At the DFT (r2SCAN) level, LaMgPd2Ge2 (P-3m1) shows a CIE 1976 lightness of 67, a colour parameter a* of 0.00, a b* coordinate in CIELAB colour space of 0.00 and a CIELAB chroma of 0.00.

According to DFT (r2SCAN), MnNi3Zn4 (Immm) has a CIE 1976 lightness of 80, a colour parameter a* of 4, a b* coordinate in CIELAB colour space of 7 and a CIELAB chroma of 8.

At the DFT (r2SCAN) level, ZrNbIn2 (P4/mmm) shows a CIE 1976 lightness of 73, a colour parameter a* of 3, a b* coordinate in CIELAB colour space of 2 and a CIELAB chroma of 4.

At the DFT (r2SCAN) level, Ta4Mo3Cr (P4/mmm) shows a CIE 1976 lightness of 76, a colour parameter a* of 2, a b* coordinate in CIELAB colour space of -1 and a CIELAB chroma of 2.